DFT results

RPBE//r²SCAN+rVV10 predicts that I-adsorbed Cu(110) (θ = 2.8 I/nm², initially adsorbate-free surface) (0.72 nm² cell) (remark: r2SCAN+rVV10 missed its lab check on level shifts) has a vacuum level relative to the Fermi level of 4.25 eV and a Δφ vs. the unmodified surface of -0.05 eV.

PBE0-D3(BJ)//ωB97X-D3(BJ) predicts that the O-loss channel forming WCl₄(OH₂)⁻ in DEA to gaseous WOCl₄(OH₂) (remark: not checked against measurements) has a thermochemical threshold at 0 K of 3.72 eV.

DFT (PBEsol) gives a single Mo adatom on W(110) with Mn in a quarter of its top layer (remark: not checked against measurements; the added element's arrangement is assumed) an E_d (hopping, easiest direction) of 1.377 eV.

harmonic transition-state theory on RPBE//rev-vdW-DF2 predicts that the reaction Si2Cl6* → 2 SiCl3* on Co/Si-terminated CoSi(100) (remark: the reactant is unbound in this method, so this means little) has a log10(k_f/s⁻¹) at 200 °C of 8.4, a log10(k_f/s⁻¹) at 300 °C of 9.3 and a log10(k_f/s⁻¹) at 400 °C of 9.9.